Calculated properties

Calculations on an In atom (bonded to 6 O; 3.75 Å from the defect) at an O vacancy holding one H (charge -1; as H on metal; the missing O was bonded to 3 In and 1 Ga; nearest metals In at 1.6 Å, In at 1.8 Å, In at 2.2 Å, Zn at 3.5 Å and Ga at 3.6 Å) in non-crystalline InGaZnO<sub>4</sub> with HSE06 on r²SCAN geometries (remark: such values missed their lab check, which had only other elements; a learned potential made the glass; metals trap two of the electrons, and in HSE06 such forms are almost never as stable as charge +1; the sign means little, as η is near 1) yield a quadrupole coupling C_Q of ¹¹⁵In of 95 MHz.